| Formula | Symmetry | Functional | Result |
|---|---|---|---|
| InYSe$_2$ | R$\bar{3}$m | PBEsol | formation energy per atom -1.29 eV per atom |
| ZrAuInSn | Pmmm | PBEsol | near-Fermi-level density of states (DOS, window half-width ≈ 0.2 eV) 0.401 states/eV per atom; average Fermi velocity 6.045 10⁵ m/s; G$_{VRH}$ 37.10 GPa; Hill Young's modulus E$_H$ 100.0 GPa; orientationally averaged unscreened plasma frequency 5.156 eV; ρ × λ (directional average) 14.28 10⁻¹⁶ Ω m² |